DFT results

(001) WRh3 surface (Pmmn), 9.5 Å slab / PBEsol / density of states within about 0.2 eV of the Fermi level 1.097 states/eV per atom
(110) Y6AsN2S2 surface (C2/m), 5.3 Å slab / r²SCAN+D3(BJ) / density of states within about 0.2 eV of the Fermi level 0.820 states/eV per atom